Mg at the Rh/β-Si₃N₄ coincidence phase boundary, (111) plane of Rh against (0001) plane of β-Si₃N₄, one solute atom per 1.56 nm², matched at 25:3 surface cells, rotated by 30°, Si3N4 strained by 2% and 2% | RPBE (remark: the same calculation in r2SCAN missed its lab check; an idealized interface, with no sites tried inside the Si3N4; the fracture surfaces are metastable; includes a transfer of charge that parted faces wouldn't have) | Rice-Wang change in the work of separation per solute atom (negative if embrittling) (solute on the Si3N4 fracture surface): 0.22 eV
H diffusion along the Σ5 (001) twist grain boundary in fcc Ir | PBEsol (remark: the same calculation in r2SCAN missed its lab check) | energy of the substitutional H above the most stable state of H there: 0.97 eV | energy of the interstitial H above the most stable state of H there: 0.00 eV